We ran r2SCAN+rVV10//rev-vdW-DF2 on NO on acac-precovered Ru(0001) (2.5 acac/nm²) (1.59 nm² cell, acac: acetylacetonate) (remark: the same calculation in rev-vdW-DF2 missed its lab check on clean surfaces; the clean surface's cell may differ in width) and found that its change in adsorption energy from the clean surface (positive if weaker) is 0.10 eV.
When the reaction NH2(g) + H* → NH3(g) (abstraction by a radical) at a surface N atom on H-covered GaN(000-1) (H on three top atoms in four, 1.05 nm² cell) is calculated with HSE06-D3(BJ)//r2SCAN+rVV10 (remark: r2SCAN+rVV10 missed its lab check on barriers), the activation barrier (from the adsorbed state) is 0.52 eV, the transition-state energy (relative to the separated reactants) is 0.04 eV, the reverse barrier (from the adsorbed products) is 0.52 eV and the overall barrier (largest rise from any state to a later one, desorption included) is 0.52 eV.
We ran rev-vdW-DF2 on CHCHCHC adsorbed on Al/Ru-terminated RuAl(110) (remark: this method missed its lab check) and found that its formation energy (against CH4(g) and H2(g)) is 3.97 eV.
When the gas-phase abstraction by NH2 from Cu(iPr-amd), giving Cu(CH3CH(CH3)NC(CH3)NC(CH3)CH3) and NH3 (iPr-amd: N,N'-diisopropylacetamidinate) is calculated with transition-state theory with Eckart tunneling on ωB97M-V//ωB97X-D3(BJ) (remark: not checked against measurements; in ωB97M-V at 300 °C it's limited by collisions, so only an upper bound; overstated, as the saddle lies below the reactants), the log10 of the rate constant in cm³ molecule⁻¹ s⁻¹ (100 °C, high-pressure limit) is -9.2, the log10 of the rate constant in cm³ molecule⁻¹ s⁻¹ (200 °C, high-pressure limit) is -9.2, the log10 of the rate constant in cm³ molecule⁻¹ s⁻¹ (300 °C, high-pressure limit) is -9.1 and the log10 of the rate constant in cm³ molecule⁻¹ s⁻¹ (400 °C, high-pressure limit) is -9.1.